| Crystal | Symmetry | Case | Theory | Remark | Result | measured |
|---|---|---|---|---|---|---|
| C5 Ge1 Si4 Sn2 | P2 | neutral Si_i center, 24-atom simulation cell | HISS+SOC | - | computed largest gap near E_F 0.651 eV; computed E_LUMO − E_HOMO 0.651 eV | - |
| FrAg2CuSe2 | C2/m | Mg substituting for Ag, 1 in 8 | r2SCAN | doubtful: the moment doesn't fit the electron count, so bands are partly filled on this k-mesh | computed largest gap near E_F 1.603 eV; computed E_LUMO − E_HOMO 0.000 eV | - |
| Cd1 Se1 Te7 Zn7 | P1 | neutral Se_i center, 32-atom simulation cell | r²SCAN+D3(BJ)+SOC | - | computed largest gap near E_F 1.038 eV; computed E_LUMO − E_HOMO 1.038 eV | - |
| C5 Si4 Ti1 | Cm | P_Si center (site 4 of 4), 1-in-12 replacement | LDA | - | computed largest gap near E_F 1.354 eV; computed E_LUMO − E_HOMO 0.000 eV | - |
| Cd2 Mg1 Se3 | P1 | Bi_Se center (site 1 of 6), 1-in-12 replacement | DD-RSH-CAM | doubtful | computed largest gap near E_F 0.304 eV; net spin magnetization integrated over the cell 1 Bohr magnetons | - |
| S2 Se2 Sn1 Zr1 | P-4 | neutral V_Sn center (next to 4 Se), 24-atom simulation cell | PBE0@PBE | - | computed largest gap near E_F 2.095 eV; computed E_LUMO − E_HOMO 2.095 eV | - |
| chalcopyrite copper aluminum ditelluride | - | Nb_Cu center, 1-in-8 replacement | DD-RSH-CAM | doubtful | computed largest gap near E_F 0.827 eV; computed E_LUMO − E_HOMO 0.827 eV | undoped CuAlTe2 (I-42d): band gap = 2.06 eV (approximate) |
| ZrS2I2 | P-1 | neutral I interstitial, 30-atom cell | HSE06+D3(BJ) | - | computed largest gap near E_F 0.723 eV; computed E_LUMO − E_HOMO 0.000 eV | - |
| O5 Sr3 Ti1 | I4/mcm | vanadium replacing titanium, 1-in-4 replacement | HSE06 | - | computed largest gap near E_F 2.685 eV; computed E_LUMO − E_HOMO 2.685 eV; net spin magnetization integrated over the cell 1 Bohr magnetons; largest single-site spin moment (m_max) 0.766 Bohr magnetons | - |
| Gd2Ge2O7 | P1 | Si substituting for Ge (site 4 of 4), 1 in 8 | HISS | - | computed largest gap near E_F 6.561 eV; computed E_LUMO − E_HOMO 6.561 eV; net spin magnetization integrated over the cell 56 Bohr magnetons; largest single-site spin moment (m_max) 6.937 Bohr magnetons | - |
| B-Ta2O5 | C2/c | Cu substituting for Ta, 1 in 12 | HSE06 | - | computed largest gap near E_F 3.591 eV; computed E_LUMO − E_HOMO 0.644 eV | undoped Ta2O5 (phase not stated): band gap = 3.9 eV |
| LaBiAl2O6 | R3 | neutral O vacancy (site 2 of 2), 40-atom cell | PBE0-1/3 | - | computed largest gap near E_F 3.575 eV; computed E_LUMO − E_HOMO 3.575 eV | - |